Simulation summary

* InAuCa4 (C2/c): DFT (r2SCAN) imaginary part of the dielectric constant due to interband transitions at 3 eV 3.0, imaginary part of the dielectric constant due to interband transitions at 5 eV 4.1
* AlZn5Ti2 (Pbam): DFT (r2SCAN) imaginary part of the dielectric constant due to interband transitions at 0.5 eV 44, imaginary part of the dielectric constant due to interband transitions at 0.75 eV 30, imaginary part of the dielectric constant due to interband transitions at 1 eV 29, imaginary part of the dielectric constant due to interband transitions at 1.25 eV 20, imaginary part of the dielectric constant due to interband transitions at 1.5 eV 17, imaginary part of the dielectric constant due to interband transitions at 2 eV 16